{"formula": "GaLa2Pt4Si3", "sg": "P-4m2", "xc": "r²SCAN", "reflectance (450 nm) [%]": 42, "reflectance (550 nm) [%]": 45, "reflectance (633 nm) [%]": 53, "reflectance (650 nm) [%]": 54}
{"formula": "Co2ScTi2", "sg": "P4/mbm", "xc": "r²SCAN", "reflectance (450 nm) [%]": 56, "reflectance (550 nm) [%]": 53, "reflectance (633 nm) [%]": 52, "reflectance (650 nm) [%]": 52}
{"formula": "BPd3Pt", "sg": "Immm", "xc": "r²SCAN", "reflectance (450 nm) [%]": 51, "reflectance (550 nm) [%]": 59, "reflectance (633 nm) [%]": 63, "reflectance (650 nm) [%]": 64}
{"formula": "BaSrPd4In2", "sg": "P-6m2", "xc": "r²SCAN", "reflectance (450 nm) [%]": 41, "reflectance (550 nm) [%]": 50, "reflectance (633 nm) [%]": 54, "reflectance (650 nm) [%]": 54}
{"formula": "AgPd2PtSc4", "sg": "R-3m", "xc": "r²SCAN", "reflectance (450 nm) [%]": 25, "reflectance (550 nm) [%]": 41, "reflectance (633 nm) [%]": 59, "reflectance (650 nm) [%]": 61}
{"formula": "P2SY3", "sg": "P-3m1", "xc": "r²SCAN", "reflectance (450 nm) [%]": 29, "reflectance (550 nm) [%]": 25, "reflectance (633 nm) [%]": 19, "reflectance (650 nm) [%]": 17}
{"formula": "MnNiPd2", "sg": "P4/mmm", "xc": "r²SCAN", "reflectance (450 nm) [%]": 61, "reflectance (550 nm) [%]": 57, "reflectance (633 nm) [%]": 53, "reflectance (650 nm) [%]": 52}
{"formula": "Mo5SiTa6", "sg": "Immm", "xc": "r²SCAN", "reflectance (450 nm) [%]": 54, "reflectance (550 nm) [%]": 56, "reflectance (633 nm) [%]": 59, "reflectance (650 nm) [%]": 60}